Computed values

4H-silicon carbide, Si vacancy defect next to C on the Si site, 4H polytype, charge -1, spin 3/2, on the hexagonal site of Si and the quasi-cubic site of Si, about Cs symmetry by HSE06 hybrid DFT => total spin population on the C atoms 2.86 electrons, total spin population on the Si atoms 0.14 electrons
silicon-I, substitutional Zn impurity next to a substitutional C impurity, charge 0, spin 1, about C3v symmetry by r2SCAN on HSE06 geometries => total spin population on the C atoms 0.02 electrons, total spin population on the Si atoms 1.78 electrons, total spin population on the Zn atoms 0.20 electrons
β-silicon nitride (P63/m), C-on-Si substitution next to a C-on-N substitution, charge +2, spin 1/2, on the N site with 3 Si at a mean 1.73 Å, about Cs symmetry by PBEsol on HSE06 geometries => total spin population on the C atoms 0.70 electrons, total spin population on the N atoms 0.23 electrons, total spin population on the Si atoms 0.07 electrons
α-quartz silica (P3221), Si vacancy defect next to a C-on-Si substitution, charge -3, spin 1/2, about C1 symmetry by DD-PBE0 on HSE06 geometries (remark: HSE06, which gave the structure, may spread the hole too far) => total spin population on the C atoms 0.00 electrons, total spin population on the O atoms 0.99 electrons, total spin population on the Si atoms 0.01 electrons
C (Fd-3m), N on C's site next to a vacancy of C, charge -2, spin 1/2, about Cs symmetry by PBEsol on HSE06 geometries => total spin population on the C atoms 0.99 electrons, total spin population on the N atoms 0.01 electrons